DFT results

HISS predicts that TiSi₂S₆ [No. 162] has an elastic constant C44 of 82.25 GPa, a Poisson's ratio (Hill average) of 0.252, a longitudinal speed of sound in a polycrystal of 8.251 km/s, a transverse speed of sound in a polycrystal of 4.754 km/s and an elastic Debye temperature of 613.0 K.
r2SCAN+D3(BJ) gives Sb2S2Te [R-3m] (+0.75% biaxial strain in the (0001) plane) a lattice constant a of 4.049 Å, a lattice constant c of 28.47 Å, a density of 5.363 g/cm³, a mean distance to the nearest neighbour of 2.779 Å, a shortest distance from Sb to its first shell of neighbours of 2.691 Å and a longest distance from Sb to its first shell of neighbours of 2.691 Å.
LDA gives Pb2HgSe2Te [P-3m1] (remark: without LO-TO splitting) a highest zone-center phonon frequency of 137 cm-1.
HSE06 gives ordered MnAs₁.₅P₂.₅ [No. 1] a volume of 15 Å³/atom.